BaTiO3 (Amm2), interstitial O by r²SCAN with HSE06 band edges (remark: By its imaginary polar vibration the perfect crystal would distort at 0 K, and these numbers are for the undistorted form) -> donor level (+/0) above Ev 0.85 eV, donor level (+/0) below Ec 2.90 eV, transition level (0/2-) above Ev 2.66 eV, transition level (0/2-) below Ec 1.08 eV
BaGeTeO₆ (P6̄c2), antisite Te on the Ge sublattice by r²SCAN with HSE06 band edges (remark: further charges may be stable) -> transition level (2+/0) above Ev 3.03 eV, transition level (2+/0) below Ec 1.92 eV
ordered CdTe₀.₂Se₀.₈ (P3m1), Te vacancy, crystallographic site 1a located at 0, 0, 0.92 by hybrid DFT (HSE06) (remark: further charges may be stable) -> transition level (2+/0) above Ev 0.35 eV, transition level (2+/0) below Ec 0.51 eV
Sr₂Sb₂O₂Se₃ (C2/m), Nd dopant on a Sr site by hybrid DFT (HSE06) (remark: By its imaginary polar vibration the perfect crystal would distort at 0 K, and these numbers are for the undistorted form; 4f levels left out) -> transition level (+/-) above Ev 0.76 eV, transition level (+/-) below Ec 0.40 eV